Simulation summary

## InBa (I4/mmm)
DFT-r2SCAN results
ρλ along the worst axis: 47.9 ×10⁻¹⁶ Ω m²

## SnRu2La2 (C2/c)
DFT-r2SCAN results
ρλ along the worst axis: 73.6 ×10⁻¹⁶ Ω m²